According to LAK on r²SCAN geometries, an O atom (bonded to 1 In, 1 Ga and 2 Zn; 3.35 Å from the defect) at an O vacancy (charge 0; the missing O was bonded to 1 In, 2 Ga and 1 Zn; nearest metals Ga at 1.5 Å, Zn at 1.7 Å, Ga at 2.4 Å, In at 2.5 Å and In at 3.5 Å) in amorphous phase of InGaZnO4 (270 K/ps quench) (remark: such values missed their lab check; a learned potential made the glass) has a quadrupole coupling C_Q of ¹⁷O of 2.74 MHz.